## orthorhombic Y$_{4}$GaCBi in Cmcm, #63
r2SCAN results
states at the Fermi level per eV per atom of its element (Y 4d): 0.15
states at the Fermi level per eV per atom of its element (Ga 4s): 0.006
states at the Fermi level per eV per atom of its element (Ga 4p): 0.12
states at the Fermi level per eV per atom of its element (C 2p): 0.019
states at the Fermi level per eV per atom of its element (Bi 6s): 0.004
states at the Fermi level per eV per atom of its element (Bi 6p): 0.016

## orthorhombic PtIn$_{3}$ in Pnma, #62
r2SCAN results
states at the Fermi level per eV per atom of its element (Pt 5d): 0.19
states at the Fermi level per eV per atom of its element (In 5s): 0.085
states at the Fermi level per eV per atom of its element (In 5p): 0.20

## orthorhombic V$_{3}$SiC in Cmcm, #63
r2SCAN results
states at the Fermi level per eV per atom of its element (V 3d): 0.88
states at the Fermi level per eV per atom of its element (Si 3p): 0.075
states at the Fermi level per eV per atom of its element (C 2p): 0.071

## La5RhZn2 in Pbam
r2SCAN results
states at the Fermi level per eV per atom of its element (La 5d): 1.14
states at the Fermi level per eV per atom of its element (La 4f): 0.12
states at the Fermi level per eV per atom of its element (Rh 4d): 0.19
states at the Fermi level per eV per atom of its element (Zn 3d): 0.013

## CaAu2Si in Cmcm
r2SCAN results
states at the Fermi level per eV per atom of its element (Ca 3d): 0.27
states at the Fermi level per eV per atom of its element (Au 5d): 0.078
states at the Fermi level per eV per atom of its element (Si 3p): 0.37

## triclinic Ti$_{2}$Ta$_{4}$V in P$\bar{1}$, #2
r2SCAN results
states at the Fermi level per eV per atom of its element (Ti 3d): 1.20
states at the Fermi level per eV per atom of its element (Ta 5d): 0.86
states at the Fermi level per eV per atom of its element (V 3d): 0.85

## L21 Fe$_{2}$VSi
r2SCAN results
states at the Fermi level per eV per atom of its element (Fe 3d): 0.38
states at the Fermi level per eV per atom of its element (V 3d): 0.47
states at the Fermi level per eV per atom of its element (Si 3p): 0.11

## orthorhombic Sr$_{3}$Pd$_{6}$As$_{4}$P$_{2}$ in Immm, #71
r2SCAN results
states at the Fermi level per eV per atom of its element (Sr 4d): 0.24
states at the Fermi level per eV per atom of its element (Pd 4d): 0.33
states at the Fermi level per eV per atom of its element (As 4s): 0.037
states at the Fermi level per eV per atom of its element (As 4p): 0.40
states at the Fermi level per eV per atom of its element (P 3p): 0.32

## orthorhombic Zr$_{3}$Cu$_{8}$ in Pnma, #62
r2SCAN results
states at the Fermi level per eV per atom of its element (Zr 4d): 1.29
states at the Fermi level per eV per atom of its element (Cu 3d): 0.12

## orthorhombic ZrMn$_{4}$B$_{2}$ in Cmmm, #65
r2SCAN results
states at the Fermi level per eV per atom of its element (Zr 4d): 0.29
states at the Fermi level per eV per atom of its element (Mn 3d): 0.49
states at the Fermi level per eV per atom of its element (B 2p): 0.12

## rhombohedral Sc$_{2}$Pd$_{4}$InSn in R$\bar{3}$m, #166
r2SCAN results
states at the Fermi level per eV per atom of its element (Sc 3d): 0.63
states at the Fermi level per eV per atom of its element (Pd 4d): 0.24
states at the Fermi level per eV per atom of its element (In 5s): 0.044
states at the Fermi level per eV per atom of its element (In 5p): 0.67
states at the Fermi level per eV per atom of its element (Sn 5s): 0.046
states at the Fermi level per eV per atom of its element (Sn 5p): 0.39

## rhombohedral La$_{8}$As$_{3}$NTe$_{4}$ in R$\bar{3}$m, #166
r2SCAN+rVV10 results
states at the Fermi level per eV per atom of its element (Te 5p): 0.068

## tetragonal BaCa$_{2}$Mg in P4mm, #99
r2SCAN results
states at the Fermi level per eV per atom of its element (Ba 5d): 1.19
states at the Fermi level per eV per atom of its element (Ca 3d): 0.66

## tetragonal NiGe$_{4}$ in I4/mmm, #139
r2SCAN results
states at the Fermi level per eV per atom of its element (Ni 3d): 0.44
states at the Fermi level per eV per atom of its element (Ge 4s): 0.083
states at the Fermi level per eV per atom of its element (Ge 4p): 0.27

## Th5Ge4As in I4/m
r2SCAN results
states at the Fermi level per eV per atom of its element (Th 6d): 0.29
states at the Fermi level per eV per atom of its element (Th 5f): 0.17
states at the Fermi level per eV per atom of its element (Ge 4s): 0.004
states at the Fermi level per eV per atom of its element (Ge 4p): 0.18
states at the Fermi level per eV per atom of its element (As 4s): 0.003
states at the Fermi level per eV per atom of its element (As 4p): 0.078

## hexagonal Ta$_{5}$Ge$_{3}$C in P6$_{3}$/mcm, #193
r2SCAN results
states at the Fermi level per eV per atom of its element (Ta 5d): 0.44
states at the Fermi level per eV per atom of its element (Ge 4s): 0.011
states at the Fermi level per eV per atom of its element (Ge 4p): 0.078
states at the Fermi level per eV per atom of its element (C 2p): 0.10

## cubic Na$_{3}$Pt$_{4}$Ge$_{4}$ in I$\bar{4}$3m, #217
r2SCAN results
states at the Fermi level per eV per atom of its element (Pt 5d): 0.19
states at the Fermi level per eV per atom of its element (Ge 4s): 0.048
states at the Fermi level per eV per atom of its element (Ge 4p): 0.36

## monoclinic Sc$_{6}$CS$_{2}$ in P2$_{1}$/c, #14
r2SCAN results
states at the Fermi level per eV per atom of its element (Sc 3d): 1.00
states at the Fermi level per eV per atom of its element (C 2p): 0.13
states at the Fermi level per eV per atom of its element (S 3p): 0.052

## hexagonal Ba$_{3}$SrCa$_{5}$ in P6$_{3}$/mcm, #193
r2SCAN results
states at the Fermi level per eV per atom of its element (Ba 5d): 0.89
states at the Fermi level per eV per atom of its element (Sr 4d): 0.59
states at the Fermi level per eV per atom of its element (Ca 3d): 0.40

## Y3BS2 in Fddd
r2SCAN results
states at the Fermi level per eV per atom of its element (Y 4d): 0.18
states at the Fermi level per eV per atom of its element (B 2p): 0.50
states at the Fermi level per eV per atom of its element (S 3p): 0.028

## Nb6GeSb in Pm-3
r2SCAN results
states at the Fermi level per eV per atom of its element (Nb 4d): 1.43
states at the Fermi level per eV per atom of its element (Ge 4s): 0.038
states at the Fermi level per eV per atom of its element (Ge 4p): 0.23
states at the Fermi level per eV per atom of its element (Sb 5s): 0.030
states at the Fermi level per eV per atom of its element (Sb 5p): 0.17

## monoclinic Hf$_{2}$Co$_{4}$Ga$_{3}$ in C2/m, #12
r2SCAN results
states at the Fermi level per eV per atom of its element (Hf 5d): 0.38
states at the Fermi level per eV per atom of its element (Co 3d): 0.34
states at the Fermi level per eV per atom of its element (Ga 4s): 0.016
states at the Fermi level per eV per atom of its element (Ga 4p): 0.16

## Ca6Ga2NF in Fm-3m
r2SCAN results
states at the Fermi level per eV per atom of its element (Ca 3d): 0.51
states at the Fermi level per eV per atom of its element (Ga 4s): 0.014
states at the Fermi level per eV per atom of its element (Ga 4p): 1.62
states at the Fermi level per eV per atom of its element (N 2p): 0.017
states at the Fermi level per eV per atom of its element (F 2p): 0.007

## hexagonal Y$_{3}$ZnAl$_{3}$Sn$_{2}$ in P$\bar{6}$2m, #189
r2SCAN results
states at the Fermi level per eV per atom of its element (Y 4d): 0.73
states at the Fermi level per eV per atom of its element (Zn 3d): 0.017
states at the Fermi level per eV per atom of its element (Al 3p): 0.20
states at the Fermi level per eV per atom of its element (Sn 5s): 0.007
states at the Fermi level per eV per atom of its element (Sn 5p): 0.21